## 3C-GaP, Re_Ga, charge 0, atom: P with 1 Re at 2.29 Å and 3 Ga at 2.38 to 2.39 Å, 2.3 Å from the defect
HSE06 ΔSCF on r²SCAN geometries results
remark: such values missed their lab check, which had only other elements; one k-point can split like atoms by about 0.3 eV
ΔEB(P 2p) relative to the perfect crystal: 0.07 eV

## zinc-blende InP, N_P-v_In complex, charge -3, atom: P with 3 In at 2.52 to 2.53 Å, 2.2 Å from the defect
HSE06 ΔSCF on r²SCAN geometries results
remark: such values missed their lab check, which had only other elements; one k-point can split like atoms by about 0.3 eV
ΔEB(P 2p) relative to the perfect crystal: -1.24 eV